anatase TiO2 co-doped with 2 Al on Ti and 2 F on O sites per 8 formula units, most stable configuration found, fully relaxed cell by DFT (LDA) (remark: the same calculation in r2SCAN+rVV10 missed its lab check; these methods wrongly put other TiO2 phases below rutile) => total energy with respect to the rutile phase 31.7 meV per formula unit
α-PbO2-type polymorph of TiO2 with 3 substitutional Te (Ti site) per 8 TiO2 units, one SQS supercell, lattice and ions fully relaxed by DFT (LDA) (remark: the same calculation in r2SCAN+rVV10 missed its lab check; the α-PbO2-type cell is partly reconstructed; these methods wrongly put other TiO2 phases below rutile; the α-PbO2-type cell's phonons weren't tested) => total energy with respect to the rutile phase -17.1 meV per formula unit
brookite TiO2 supercell of 8 formula units with 1 Ti replaced by Sr and 1 O removed, most stable configuration found, fully relaxed cell by DFT-PBEsol (remark: the same calculation in r2SCAN+rVV10 missed its lab check; the brookite cell is partly reconstructed; these methods wrongly put other TiO2 phases below rutile; the brookite cell's phonons weren't tested) => total energy with respect to the rutile phase -45.1 meV per formula unit
anatase TiO2 with 1 Y for Ti and 1 P for Ti in 8 formula units, lowest arrangement found, stress-free by HSE06 on r2SCAN+rVV10 geometries (remark: the same calculation in r2SCAN+rVV10 missed its lab check; the anatase cell is partly reconstructed; these methods wrongly put other TiO2 phases below rutile) => total energy with respect to the rutile phase -60.2 meV per formula unit